According to MS2, TlLaTe2 in R3m has a computed band-gap energy of 1.1 eV.
At the HSE06 hybrid DFT level, Ru<sub>2</sub>HfGe in Fm-3m shows a computed band-gap energy of 0.5 eV.
According to LC-ωPBE+SOC, CaWO4 in I41/a has a computed band-gap energy of 11.4 eV.
According to r2SCAN+SOC, PdPtSi<sub>4</sub> in P4/mmm (at 15 GPa) has a computed band-gap energy of 0.0 eV.
According to revM11, Hg<sub>3</sub>SSe<sub>2</sub> in P3m1 has a computed band-gap energy of 4.0 eV.
According to HSE06 hybrid DFT, SnPtTi<sub>6</sub> in Pm-3 has a computed band-gap energy of 0.0 eV.
At the HSE06 hybrid DFT level, LaScCuSi2 in I-4m2 shows a computed band-gap energy of 0.0 eV.
According to HSE06 hybrid DFT, Sn<sub>3</sub>HfS<sub>8</sub> in R-3m has a computed band-gap energy of 1.6 eV.